{"compound": "ZrSr6O8", "space_group": "Fm-3m", "method": "PBEsol", "Hill-averaged Poisson ratio": 0.240, "aggregate compressional wave velocity V_P [km s⁻¹]": 5.939, "isotropic aggregate V_S [km s⁻¹]": 3.472, "Debye temperature from elastic wave velocities [K]": 445.6}